A carbon substitutional on oxygen in ordered Hf0.5Zr0.5O2 (space group P-1) (chemically ordered alloy, 2i lattice site, neighbour shell of 1 Hf, 2 Zr and 1 O with mean radius 2.20 Å) was studied in HSE06, where its closest carbon–zirconium distance, charge state -1 equals 2.10 angstrom, its distance of the C atom from the lattice site, charge -1 equals 0.24 angstrom, its closest carbon–zirconium distance, charge state -2 equals 2.02 angstrom and its distance of the C atom from the lattice site, charge -2 equals 0.26 angstrom.